Computed values

compound  symmetry  case  functional  remark  result
mono-H-terminated Si(100)-(2×1) (one H bonded to each dimer atom)  -  etch step (*Ge)(*Si)(*SiH)SiF + HF(g) → (*Ge)(*SiH)SiF2 + *SiH (HF breaking the Si-Si back bond; Ge in place of one of the site's Si neighbours), 1.18 nm² supercell  r2SCAN+rVV10  -  length of the new Si-F bond in the product 1.60 Å; length of the new Si-H bond in the product 1.49 Å
C  Fd-3m  As on C's site, charge 0, spin 1/2, about C3v symmetry, nucleus: C with 4 C at 1.52 to 1.56 Å, 2.55 Å from the atom with the most spin, mean of 3 alike  DFT-HSE06  the cell is far too small for this state  isotropic ¹³C hyperfine coupling a 37.5 MHz; axial ¹³C hyperfine coupling b (A∥ = a + 2b) -0.23 MHz; net spin on the atom (in its Voronoi cell) 0.018 electrons; net s spin on the atom (in its PAW sphere) 0.005 electrons
surface reaction CHNH_ads → HCN_ads + H_ads on single-crystal Ru(10-15)  -  -  optB88-vdW//rev-vdW-DF2  the same calculation in rev-vdW-DF2 missed its lab check  activation barrier from the adsorbed reactant 1.04 eV
surface reaction Ni(acac)2(ads) + O(ads) → Ni(CH3C(O)CHC(CH2)O)(acac)(ads) + OH(ads) on Ni(111)  -  acac: acetylacetonate  harmonic transition-state theory on RPBE//rev-vdW-DF2  the barrier may be too low, as DFT didn't follow the whole path  log10 of the forward rate constant in s⁻¹ (200 °C, per site at unit coverages) 7.3; log10 of the forward rate constant in s⁻¹ (300 °C, per site at unit coverages) 8.4; log10 of the forward rate constant in s⁻¹ (400 °C, per site at unit coverages) 9.1; log10 of the backward rate constant in s⁻¹ (300 °C, per site at unit coverages) 6.6
neutral Nb atom interacting with a neutral Cd atom in vacuum  -  lowest-energy state found, separate α and β spatial orbitals  scalar-relativistic PBE0  unlike r2SCAN's  net number of unpaired spins (0.3 Å apart) 3; net number of unpaired spins (0.8 Å apart) 3; net number of unpaired spins (0.9 Å apart) 5
third intermediate in the aqueous cleavage of the Si-O bond of SiF3-OSi(CH3)3 (a cluster model of a silylated oxide or low-k film) by OH⁻  -  3 further explicit waters, etchant at 1 mol/L, associative path; at this point: adduct  B3LYP-D4/C-PCM  -  Si-O distance (bond to the leaving group) 2.001 Å
(111) surface of germanium with every outermost atom terminated by a single hydrogen atom  -  etch step (*Ge)3GeH + H2(g) → (*Ge)2GeH2 + *GeH (H2 breaking the Ge-Ge back bond), cell area 1.25 nm²  HSE06-D3(BJ)//r2SCAN+rVV10  not checked against measurements  adsorption energy before reaction (negative if bound) -0.05 eV; reaction energy (from the separated reactants to the product) 1.04 eV
bare W(110)  -  reaction Ru(acac)2(CO)2 → C12H13O6Ru* + H* (by C-H scission; Ru(acac)2(CO)2 = bis(acetylacetonato)dicarbonylruthenium), 1.48 nm² cell, gas at 10 Pa  transition-state theory on rev-vdW-DF2//r2SCAN+rVV10  this method missed its lab check on sticking probabilities; a lower path may exist  log10 of the reverse rate constant in s⁻¹ (250 °C) 4.6; log10 of the reaction probability per collision (250 °C) 0.0
coherent epitaxial V film on Mg(0001)  -  -  rev-vdW-DF2  the same calculation in r2SCAN+rVV10 missed its lab check on wetting; the program warned about an electronic state  binding energy per atom of the first monolayer against free atoms (positive if bound) 3.55 eV
layered hexagonal AlN alloyed with In (8.33% of the cation sublattice), flat layers imposed  -  in-plane cell vectors of the wurtzite phase's (0001) plane scaled by +1% biaxial strain, one special quasi-random Al44In4N48 cell  r2SCAN+rVV10  -  volume per cation site 19.42 Å³; c/a ratio 1.408; mean in-plane stress (positive if tensile) -25.6 GPa
O2(ads) → 2 O(ads) on Cu(111)  -  -  optB88-vdW//rev-vdW-DF2  the same calculation in rev-vdW-DF2 missed its lab check  activation barrier from the adsorbed reactant 0.08 eV; energy of the transition state relative to the gas-phase reactant -0.98 eV
one Na atom on freestanding single-layer h-BN with an isolated B monovacancy  -  as-landed position, N_sheet = 71 with PBC  HSE06+rVV10 on r2SCAN+rVV10 geometries  -  highest filled level relative to the vacuum (on the atom's side) -5.70 eV; lowest empty level relative to the vacuum (on the atom's side) -3.10 eV
otherwise H-covered Si(001)-(2×1) with SB steps (rebonded)  -  reaction Ge2H6(g) → GeH3* + GeH3* (dissociative adsorption; GeH3 goes to the Ge atom and GeH3 to the Si atom) at two neighbouring rebonded atoms at a step's foot (bare Si and bare Ge), 4.73 nm² supercell  transition-state theory on r2SCAN+rVV10  this method missed its lab check on barriers  log10 of the rate constant of crossing the barrier in s⁻¹ (from the adsorbed state, 800 °C) 9.9; log10 of the rate constant of crossing the barrier in s⁻¹ (from the adsorbed state, 1000 °C) 10.3
LaF3(0001) facet  -  reaction La(NMe2)3* → La vacancy + La(NMe2)3(g) at a top La atom (originally bonded to 9 F), 1.33 nm² supercell  r2SCAN+rVV10  not checked against measurements; a state may be metastable  desorption energy of the etch product 5.14 eV
the aqueous cleavage of the Si-O bond of Si(CH2Cl)(OH)2-OSiH3 (a cluster model of a low-k film or a silane's monolayer) by F⁻  -  3 further explicit waters, etchant at 1 mol/L, associative path  PBE0-D3(BJ)/SMD//B3LYP-D4  this method missed its lab check; the change with temperature is unreliable  log10 of the Eyring rate per bond in s⁻¹ (80 °C, 1 mol/L of etchant) 1.6
SiI3 adsorbed on the Si-terminated (112) surface of tetragonal WSi2  -  -  RPBE//rev-vdW-DF2  the same calculation in rev-vdW-DF2 missed its lab check  formation energy (against HI(g), SiH4(g) and H2(g)) -2.43 eV
gas-phase dissociation MoCp(allyl)(CO)2⁺ → Mo(allyl)(CO)2⁺ + Cp  -  -  ωB97M-V//ωB97X-D3(BJ)  not checked against measurements  dissociation energy at 0 K 4.80 eV
cyclo[CH(O)CHCH2CHCHCH]_ad + O_ad → cyclo[CCH(O)CHCHCHCH2]_ad + OH_ad on the (211) surface of Rh  -  -  r2SCAN+rVV10//rev-vdW-DF2  the same calculation in rev-vdW-DF2 missed its lab check; the slab's lower magnetic state isn't used  activation barrier from the separately adsorbed reactants 1.11 eV
InGaZnO4 in the amorphous phase  -  O atom (bonded to 2 In, 1 Ga and 1 Zn; 3.57 Å from the defect) at interstitial H (charge +1; as a hydroxyl; nearest metals Ga at 2.4 Å, Ga at 2.7 Å, Zn at 2.7 Å, Ga at 2.8 Å and Ga at 3.2 Å)  LAK on r2SCAN geometries  such values missed their lab check; a learned potential made the glass; includes a lasting rearrangement of the glass  quadrupole coupling C_Q of ¹⁷O -2.80 MHz
alpha-quartz SiO2  No. 154  B(Si)–Li(i) complex, charge 0, C1 but nearly C2 symmetry, local vibrational mode: the highest of 4, mostly of atoms other than the defect's B, in a phonon gap  DFT-r2SCAN  -  share of the mode's kinetic energy (on a nearby Si, the 3rd highest in share of 4 such) 0.04; share of the mode's kinetic energy (on a nearby Si, the 4th highest in share of 4 such) 0.03
the aqueous cleavage of the Si-N bond of Si(NH2)2(OH)-N(SiH3)2 (a cluster model of silicon nitride) by HF with H3O⁺  -  3 further explicit waters, etchant at 1 mol/L, its parts already together, associative path  r2SCAN-D4/SMD//B3LYP-D4  this method missed its lab check; in ωB97M-V/SMD it lies below a neighboring minimum, so is no barrier from that side  Gibbs energy of the fourth transition state relative to the separated reactants (H transfer, 25 °C) -93.4 kJ/mol
AlMe2Cl adsorbed on fluorinated anatase TiO2(001), with 4.7 terminal F per nm²  -  coverage 0.78 × 10¹⁴ cm⁻², molecular state  r2SCAN+rVV10  the real surface's reconstruction is left out  deformation energy of the surface 1.30 eV; deformation energy of the adsorbate 0.80 eV; interaction energy of the deformed adsorbate and surface -3.75 eV; nonlocal dispersion term of the adsorption energy -0.35 eV
In,Ta-codoped polar orthorhombic ZrO2 (Pca2₁) with 12.5% In and 12.5% Ta on the cation sites  -  zero pressure, single Zr24In4Ta4O64 SQS realization, uniform (no nucleation or domain walls) switching through the tetragonal phase  DFT-PBEsol  the same calculation in r2SCAN+rVV10 missed its lab check; real films switch at far lower fields  intrinsic coercive field from the path's steepest slope (forward) 8.1 MV/cm; intrinsic coercive field from the path's steepest slope (backward) 13.8 MV/cm
oxygen vacancy near the a-SiO2/a-InGaZnO4 interface  -  1.2 Å from interface 2 in a-InGaZnO4, coordinated by 3 In  TASK  one site in one model; shallow levels aren't counted; includes a wider rearrangement of the stack; a lower structure may be missing  stable charge with the Fermi level at the VBM of amorphous InGaZnO4 2 e; stable charge with the Fermi level at the CBM of amorphous InGaZnO4 -2 e
H-covered Si0.75Ge0.25(001)-2×1, strained to the lattice of Si (−1.0%)  -  reaction H* + H* → H2(g) (recombinative desorption) at neighbouring atoms of two dimers in one row (Ge-H and Ge-H), 2.36 nm² cell  transition-state theory on RPBE//r2SCAN+rVV10  r2SCAN+rVV10 missed its lab check on barriers; one random arrangement of the alloy  log10 of the rate constant of crossing the barrier in s⁻¹ (400 °C) 4.1; log10 of the rate constant of crossing the barrier in s⁻¹ (600 °C) 6.5; log10 of the rate constant of crossing the barrier in s⁻¹ (800 °C) 8.1; log10 of the rate constant of crossing the barrier in s⁻¹ (1000 °C) 9.1
Ca/Si co-substituted wurtzite GaN with cation-site fractions of 16.7% Ca and 16.7% Si  -  stress-free, Ga32Ca8Si8N48 SQS supercell, one configuration  DFT-HSE06  the same calculation in r2SCAN+rVV10 missed its lab check  optical permittivity perpendicular to c 5.01; optical permittivity along c 5.09
loss of one F atom from adsorbed IrF5 to the Al/Ir-terminated IrAl(110) surface, leaving IrF4* and F*  -  -  rev-vdW-DF2  this method missed its lab check  activation barrier from the adsorbed reactant 0.31 eV
polar orthorhombic (Pca21) ZrO2 with Ti on 6.25% of the cation sites  -  biaxially strained (+3%) (111) film, single Zr30Ti2O64 SQS, coherent polarization reversal, O-crossing path through Pbcm (cation planes traversed)  DFT (LDA)  the same calculation in r2SCAN+rVV10 missed its lab check; the polar phase is strongly distorted; real films switch at far lower fields  intrinsic coercive field from the path's steepest slope (forward) 15.1 MV/cm; intrinsic coercive field from the path's steepest slope (backward) 16.5 MV/cm
amorphous HfO2 with 6.7 F/nm²  -  reaction HfBr3* + F* → Hf vacancy + HfFBr3(g) at a top Hf atom (originally bonded to 5 F and 1 O), 1.19 nm² supercell  r2SCAN+rVV10  not checked against measurements; a state may be metastable; one patch of a glass that a learned potential made; the surface is metastable, as it has a lower form  desorption energy of the etch product 4.13 eV
4H-SiC with SiO2 films on its polar faces (model 4)  -  C atom (bonded to 3 Si at 1.85 to 1.86 Å; 0.0 Å from the defect's centre; 0.9 Å into the 4H-SiC from the interface at the C face (000-1) of 4H-SiC) at a C dangling bond (backed by three Si) (charge 0; spin moment 1 μB; 0.9 Å into the 4H-SiC from the interface at the C face (000-1) of 4H-SiC) in a stack  DFT-HSE06  one small model of the interface  intrinsic-atomic-orbital (IAO) charge of C (ground state) -0.83 e
cleavage of the Ge–O bond by aqueous F⁻ in the GeF3-OGe(OH)3 cluster model of GeO2  -  3 additional explicit water molecules, 1 M etchant, associative mechanism  ωB97M-V/SMD//B3LYP-D4  this method missed its lab check  electronic energy of the fourth transition state relative to the separated reactants (Ge-O breaks) -143.1 kJ/mol; electronic energy of the product complex relative to the separated reactants -170.4 kJ/mol
dissociation of adsorbed SiH2Cl2 into adsorbed SiH2Cl and Cl on Ni/Si-terminated NiSi(111) at a preadsorbed Si coverage of 2.6 nm⁻²  -  supercell area of 1.16 nm²  RPBE//rev-vdW-DF2  not checked against measurements  reaction energy (each species adsorbed separately) -0.70 eV